Computed values

[r2SCAN meta-GGA] Sr2InTeO6 (P21/c): density of states at the Fermi energy = 0.14 per eV per atom
[r2SCAN+rVV10] monoclinic Ba6NiPt2 (C2/m, no. 12): DOS at E_F with SOC = 0.47 per eV per atom
[r2SCAN+rVV10] CuC4N2H4Cl2 (C2/m): average copper spin moment with its induced spin polarisation included = 1 μ_B
[r2SCAN+rVV10] RaCaCl4 (P2/c): Cl 3p orbital occupancy per atom = 5.8, chlorine 3p band centre (filled states only, valence band top at zero) = -1.06 eV